DFT results

v2-sregTM predicts that Pd(Au) (site 3 of 3) in La2Au4CuGa3 (space group P-4m2, No. 115) (5% Pd doping) has a density of electronic states g(E) within roughly 0.4 eV on either side of the Fermi level of 0.560 states/eV per atom.
DFT-r2SCAN predicts that Nb(Rh)× in Nb3Rh (space group Fm-3m, No. 225) (32 atoms per supercell) has a mean outward relaxation of the nearest neighbours around the defect of 0.023 angstrom and a maximum host-atom displacement Δr_max of 0.023 angstrom.
HSEsol gives the (010) surface of BaVS3 (space group Cmc21) (5.7 Å film) a maximum atom-resolved spin moment of 1.175 μB.
DFT-r2SCAN predicts that Ge(Nb) in KNaLaNbO5 (space group P4/nmm, No. 129) (1-in-4 replacement) has a total spin moment per cell of 1 μB and a maximum atom-resolved spin moment of 0.223 μB.
DFT-HSE06 predicts that a (1 1 0) slab of Co4PdNi (space group Amm2, No. 38) (slab thickness = 6.4 Å) has a calculated band gap of 0.0 eV.
DFT-HSE06 predicts that Tl4NiPtBr8 (space group I4/mmm) has a calculated band gap of 2.2 eV.
DFT-PBEsol predicts that a (1 1 0) slab of HfRhCuZn (space group F-43m, No. 216) (slab thickness = 6.6 Å) has a specific surface energy of 1.8 J m-2.
DFT-PBEsol gives a (11-20) slab of TlPtAsO6 (space group P312, No. 149) (slab thickness = 7.6 Å) a CBM depth below vacuum of 6.7 eV.
r²SCAN+SOC gives Ru(Sb) in enargite-type Cu3SbS4 (1-in-4 replacement) a density of electronic states g(E) within roughly 0.4 eV on either side of the Fermi level of 0.287 states/eV per atom.
mBEEF predicts that a two-dimensional structure of HgBr2 (mercury dibromide) (space group P-3m1, No. 164) (1L) has an ionisation energy of 7.5 eV.
DFT-PBEsol predicts that I substituting for Te (6-fold site) in Nb3Te4 (space group P63/m) (1 in 16) has a density of electronic states g(E) within roughly 0.4 eV on either side of the Fermi level of 0.407 states/eV per atom.
PET-OMat-S (machine-learned potential) gives V(Mo)× in ZnMoN2 (space group P63mc, No. 186) (32-atom supercell, elemental reference states) a formation energy E_f of 6.8 eV.